Calculated properties

* InGaZnO₄ quenched into the amorphous state at 270 K ps⁻¹, O atom (neighbours Zn at 1.88 Å (which has 4 O), Zn at 1.97 Å (3 O), Zn at 1.98 Å (4 O), Zn at 2.05 Å (4 O); 2.69 Å from the defect) at an O vacancy holding one H (charge -1; as H on metal; the missing O was bonded to 1 In, 1 Ga and 2 Zn; nearest metals Ga at 1.7 Å, Zn at 1.9 Å, In at 2.1 Å, Zn at 2.2 Å and Zn at 3.4 Å): LAK ΔSCF on r2SCAN geometries (remark: not checked against measurements; a learned potential made the glass; metals trap two of the electrons, and in HSE06 such forms are almost never as stable as charge +1; without the cell's charged background, about 0.2 eV higher per unit of positive charge) core-level O 1s binding-energy shift (relative to its element's mean in the defect-free film) -0.15 eV
* Mo(110)/m-HfO₂(010)/Mo(110) MIM stack, O atom (bonded to 4 Hf at 2.10 to 2.33 Å; 2.4 Å from the defect's centre; 4.1 Å into the monoclinic HfO2(010) from the electrode's outer plane) at H on O's site (1.8 Å into the monoclinic HfO2(010) from the electrode's outer plane) in a stack: PBEsol ΔSCF on r2SCAN geometries (remark: atoms' shifts narrowly missed their lab check; one small model of the interface; atoms move off their sites) core-level O 1s binding-energy shift (relative to the same atom without the defect) -0.12 eV, initial-state part of the O 1s shift (relative to the same atom without the defect) -0.11 eV, final-state (screening) part of the O 1s shift (relative to the same atom without the defect) -0.01 eV
* a-HfO₂/a-Al₂O₃ stack, O atom (bonded to 4 Hf at 2.11 to 2.83 Å; 4.6 Å from the defect's centre; 5.9 Å into the amorphous HfO2 from the interface) at an O vacancy (charge +2; 5.1 Å into the amorphous HfO2 from the interface) in a stack: HSE06 ΔSCF (remark: atoms' shifts narrowly missed their lab check; one small model of the interface; includes a wider rearrangement of the stack) core-level O 1s binding-energy shift (relative to the mean line inside the amorphous HfO2 without the defect) 0.01 eV
* a-HfO₂/a-InGaZnO₄ stack, O atom (bonded to 3 Hf at 2.06 to 2.12 Å; 3.3 Å from the defect's centre; 1.8 Å into the amorphous HfO2 from the interface) at interstitial O (charge -2; 1.1 Å into the amorphous InGaZnO4 from the interface) in a stack: PBEsol ΔSCF on HSE06 geometries (remark: atoms' shifts narrowly missed their lab check; one small model of the interface; includes a wider rearrangement of the stack; atoms move off their sites) core-level O 1s binding-energy shift (relative to the mean line inside the amorphous HfO2 without the defect) -0.37 eV, initial-state part of the O 1s shift (relative to the mean line inside the amorphous HfO2 without the defect) -0.36 eV, final-state (screening) part of the O 1s shift (relative to the mean line inside the amorphous HfO2 without the defect) -0.01 eV
* a-SiO₂/a-InGaZnO₄ stack (model 2), O atom (bonded to 1 Si at 1.61 Å, 1 Zn at 1.97 Å and 1 In at 2.37 Å; 5.7 Å from the defect's centre; 0.1 Å into the amorphous SiO2 from the interface) at an O vacancy with added H (charge +1; 1.0 Å into the amorphous InGaZnO4 from the interface) in a stack: r2SCAN ΔSCF on HSE06 geometries (remark: atoms' shifts narrowly missed their lab check; one small model of the interface; includes a wider rearrangement of the stack) core-level O 1s binding-energy shift (relative to the same atom without the defect) 0.16 eV
* cubic Y₂O₃, Bi_Y, charge 0, on the Y site with 6 O at 2.28 Å, atom: O with 3 Y at 2.24 to 2.34 Å and 1 Bi at 2.37 Å, 2.4 Å from the defect: r2SCAN ΔSCF (remark: such values missed their lab check) core-level O 1s binding-energy shift (relative to the perfect crystal) -0.06 eV, initial-state part of the O 1s shift (relative to the perfect crystal) 0.21 eV, final-state (screening) part of the O 1s shift (relative to the perfect crystal) -0.27 eV
* amorphous Ga-Zn-O with Ga:Zn = 1:5, O atom (neighbours Zn at 1.95 Å (which has 4 O), Zn at 1.97 Å (4 O), Zn at 1.98 Å (4 O), Zn at 1.99 Å (4 O)), defect-free, melt-quenched sample 4: LAK ΔSCF on r2SCAN geometries (remark: not checked against measurements; a learned potential made the glass) core-level O 1s binding-energy shift (relative to its element's mean in the defect-free film) -0.07 eV
* amorphous phase of In-Ga-Zn-O with 5:1:3 cation stoichiometry, O atom (neighbours In at 2.05 Å (which has 5 O), Zn at 2.05 Å (4 O), Zn at 2.06 Å (4 O), In at 2.16 Å (5 O); 2.5 Å from the defect) at an O vacancy (charge +2; the missing O was bonded to 2 In and 2 Zn; nearest metals In at 2.3 Å, In at 2.5 Å, Zn at 2.5 Å, Zn at 2.7 Å and Zn at 2.8 Å): LAK ΔSCF on r2SCAN geometries (remark: not checked against measurements; a learned potential made the glass; includes a lasting rearrangement of the glass; without the cell's charged background, about 0.2 eV higher per unit of positive charge) core-level O 1s binding-energy shift (relative to its element's mean in the defect-free film) 0.87 eV
* amorphous In-Ga-O with In:Ga = 1:1, O atom (of a hydroxyl; neighbours Ga at 2.03 Å (which has 5 O), Ga at 2.10 Å (5 O), In at 2.31 Å (6 O); H at 0.971 Å; 0.97 Å from the defect) at interstitial H (charge +1; as a hydroxyl; nearest metals Ga at 2.5 Å, In at 2.6 Å, Ga at 2.6 Å, Ga at 2.7 Å and In at 2.8 Å): HSE06 ΔSCF on r2SCAN geometries (remark: a learned potential made the glass; includes a lasting rearrangement of the glass; without the cell's charged background, about 0.2 eV higher per unit of positive charge) core-level O 1s binding-energy shift (relative to its element's mean in the defect-free film) 1.49 eV
* SiO₂ film on the Si(111) substrate in model 2, O atom (bonded to 2 Si at 1.61 to 1.66 Å with an angle of 140°; 3.7 Å from the defect's centre; at the interface) at a Si dangling bond (backed by three Si, a centre of the Pb family) (charge -1; 1.2 Å into the Si from the interface) in a stack: PBEsol ΔSCF on HSE06 geometries (remark: atoms' shifts narrowly missed their lab check; one small model of the interface) core-level O 1s binding-energy shift (relative to the same atom without the defect) -0.37 eV, initial-state part of the O 1s shift (relative to the same atom without the defect) -0.36 eV, final-state (screening) part of the O 1s shift (relative to the same atom without the defect) -0.01 eV
* amorphous In-Zn oxide (In:Zn = 1:2), O atom (neighbours Zn at 1.93 Å (which has 4 O), In at 2.06 Å (5 O), In at 2.14 Å (6 O); 3.21 Å from the defect) at an O vacancy holding one H (charge +1; as H on metal; the missing O was bonded to 3 Zn; nearest metals Zn at 1.7 Å, Zn at 1.8 Å, Zn at 2.7 Å, Zn at 2.9 Å and Zn at 3.2 Å): LAK ΔSCF on r2SCAN geometries (remark: not checked against measurements; a learned potential made the glass; without the cell's charged background, about 0.2 eV higher per unit of positive charge) core-level O 1s binding-energy shift (relative to its element's mean in the defect-free film) -0.89 eV
* a-HfO₂-coated WS₂ monolayer, O atom (bonded to 2 Hf at 1.92 to 1.96 Å with an angle of 137°; 4.7 Å from the defect's centre; 6.6 Å into the amorphous HfO2 from the other interface) at an O vacancy (charge 0; 5.2 Å into the amorphous HfO2 from the interface) in a stack: HSE06 ΔSCF on HSE06+D3(BJ) geometries (remark: atoms' shifts narrowly missed their lab check; one small model of the interface) core-level O 1s binding-energy shift (relative to the same atom without the defect) -0.02 eV